Calculated properties

Compound  Space group  Method  Net moment [μB/atom]
MnCrAl$_{6}$  P4/mmm  r2SCAN meta-GGA  0.58
Mn$_{3}$NbFe$_{2}$  P4/mmm  DFT (PBEsol)  1.17